zircon-type thulium vanadate(100) surface, O-terminated, with TmVO2 beneath, from the bulk band edges
functional: HSE06
remark: 4f levels left out
E_vac − E_CBM: 4.33 eV

tetragonal scheelite lutetium niobate, Ti(Nb)
functional: r2SCAN with HSE06 band edges
(+1/−1) CTL above the VBM: 1.04 eV
(+1/−1) CTL below the CBM: 4.31 eV

rhombohedral lanthanum aluminate, Hf hopping between interstitial positions, 4+ charge state
functional: HSE06
remark: In r2SCAN a form with the displaced host atom further from the guest, or the host further rearranged, lies up to 0.5 eV below the lowest compact form
ΔEm for 3D migration: 3.47 eV

LaGaTiO5 in C2/c, (11-2) surface, ending in O over O and O, from the bulk band edges
functional: r2SCAN
valence band maximum below the vacuum level: 6.54 eV

alpha-vanadium pentoxide, F(O), Wyckoff position 4e at (0.25, 0.1, 0.49)
functional: r2SCAN+rVV10 with HSE06 band edges
(+1/0) CTL above the VBM: 2.41 eV
(+1/0) CTL below the CBM: 0.86 eV

Cr2AlB2 in Cmmm, (110) surface, ending in Cr over B
functional: r2SCAN
WF: 4.88 eV

AgAl3As2Te2 in P-4m2, #115, F(Te)
functional: r2SCAN+rVV10 with HSE06 band edges
(+1/−1) CTL above the VBM: 0.48 eV
(+1/−1) CTL below the CBM: 1.06 eV

CuScS2 in P3m1, #156, electron self-trapping
functional: r2SCAN
remark: no self-trapped carrier was found
E_trap: 0.00 eV

strontium titanate (SrTiO3) in Imma, #74, N(O), Wyckoff position 8g (0.25, 0.51, 0.25)
functional: r2SCAN with HSE06 band edges
remark: further charges may be stable; By its imaginary polar vibration the perfect crystal would distort at 0 K, and these numbers are for the undistorted form
spectral width of the emission at T = 300 K (e⁻ capture, initial q = 0): 0.66 eV

In2Se5 in Cc, #9
functional: r2SCAN+rVV10
calculated band gap: 1.41 eV

Ba2ZrTiO6 in Fm-3m, #225, Mn(Zr)
functional: r2SCAN with HSE06 band edges
remark: further charges may be stable
(−1/−2) CTL above the VBM: 2.34 eV
(−1/−2) CTL below the CBM: 1.53 eV

MnSn2Br6 in C2/m
functional: r2SCAN+U+rVV10
energy above the convex hull: 12 meV atom⁻¹
crystal density: 4.83 g/cm³
heat of formation with spin-orbit effects included: -0.954 eV atom⁻¹